Simulation summary

rhombohedral Zr$_6$CBr$_{12}$ (R$\bar{3}$, No. 148) by r2SCAN+rVV10 → mean electron mass 2.40 electron masses
triclinic KLaVS$_4$ (P$\bar{1}$, No. 2) by r2SCAN+rVV10 shifted to the HSE06 gap → refractive index at long wavelengths 2.36, electronic permittivity 5.59, refractive index at 589 nm 2.44, birefringence at long wavelengths 0.303, birefringence at 589 nm 0.870, onset of direct absorption at 1 per μm 1.85 eV
orthorhombic K$_2$Se$_3$ (Cmc2$_1$, No. 36) by r2SCAN+rVV10 → electron mass (along a) 0.25 m_e, electron mass (along c) 0.54 m_e, electron mass (along b) 7.2 m_e
tetragonal CaCo$_4$Si$_6$ (I$\bar{4}$2m, No. 121) by r2SCAN → absorption of a small sphere in water (400 to 700 nm) 7.8 μm²/μm³, absorption of a small sphere in water (700 to 1350 nm) 3.5 μm²/μm³
Y2MgPt4Ge3 (P-4m2) by r2SCAN → absorption of a small sphere in water (400 to 700 nm) 20 μm²/μm³, absorption of a small sphere in water (700 to 1350 nm) 8.1 μm²/μm³
tetragonal Zr$_5$AuIn$_4$ (P4/mmm, No. 123) by r2SCAN → permittivity at 633 nm (ε1) 2.5, permittivity at 633 nm (ε2) 16
monoclinic Ir$_2$PtGe$_4$ (C2/m, No. 12) by r2SCAN → reflectance (450 nm) 45 %, reflectance (550 nm) 48 %, reflectance (633 nm) 48 %, reflectance (650 nm) 48 %
hexagonal TiPdP (P$\bar{6}$2m, No. 189) by r2SCAN with spin–orbit coupling → magnetic anisotropy constant -0.25 MJ/m³, magnetic anisotropy energy -0.068 meV per magnetic atom, spin magnetisation 0.16 T
tetragonal Zr$_2$RhPt$_3$Si$_4$ (P$\bar{4}$m2, No. 115) by r2SCAN → nearest neighbours (Pt–Si) 2.36 Å, nearest neighbours (Rh–Si) 2.44 Å, nearest neighbours (Zr–Si) 2.87 Å
orthorhombic Ca$_6$Au$_5$As (Immm, No. 71) by r2SCAN → nearest neighbours (Ca–Au) 3.03 Å, nearest neighbours (Ca–As) 3.08 Å
Ru2ZnSi (Fm-3m) by r2SCAN → plasma frequency 6.96 eV, rms Fermi velocity 5.35 ×10⁵ m/s, resistivity times mean free path 6.22 ×10⁻¹⁶ Ω m²
hexagonal ZrSb (P6$_3$/mmc, No. 194) by r2SCAN+rVV10 → field gradient Vzz (Zr) -10.3 ×10²¹ V/m², field gradient's asymmetry (Zr) 0.00, quadrupole coupling size (Zr) 43.8 MHz, highest NQR line (Zr) 13.1 MHz, field gradient Vzz (Sb) 2.84 ×10²¹ V/m², field gradient's asymmetry (Sb) 0.00
monoclinic Sr$_3$Cu$_3$(PO$_4$)$_4$ (P2$_1$/c, No. 14) by r2SCAN+U → electrons per atom (filled shells, Cu 3d) 9.2, band centre from the valence band top (filled shells, Cu 3d) -3.35 eV, electrons per atom (filled shells, P 3p) 1.0, band centre from the valence band top (filled shells, P 3p) -5.09 eV, electrons per atom (filled shells, O 2p) 5.1, band centre from the valence band top (filled shells, O 2p) -2.93 eV
rhombohedral CaScSe$_2$ (R$\bar{3}$m, No. 166) by r2SCAN → nearest neighbours (Sc–Se) 2.77 Å, nearest neighbours (Ca–Se) 2.91 Å
SrBiMnFeO6 (R3) by r2SCAN+U → other spins edge below the valence band top 0.27 eV, other spins edge above the conduction band bottom 0.41 eV
VMoRuPt (Pmmm) by r2SCAN → colour CIELAB (L*) 84, colour CIELAB (a*) 1, colour CIELAB (b*) 0.00, colour CIELAB (C*) 1